With DD-RSH-CAM, we obtain for interstitial Ta in PbZrO3 (Pbam) (remark: this charge state isn't settled) a distance from the Ta atom to its nearest neighbour, O (charge +5) of 1.87 Å, a distance from the Ta atom to its nearest neighbour, O (charge +3) of 1.89 Å, a distance from the Ta atom to its nearest neighbour, O (charge +1) of 1.90 Å, a distance from the Ta atom to its nearest neighbour, O (charge -1) of 1.92 Å and a distance from the Ta atom to its nearest neighbour, O (charge -2) of 2.01 Å.
With DD-RSH-CAM, we obtain for interstitial Ta (Ta_{i}) in ordered Hf0.5Zr0.5O2 (P-1, #2) (an ordered alloy) a distance from the Ta atom to its nearest neighbour, O (charge 0) of 2.06 Å.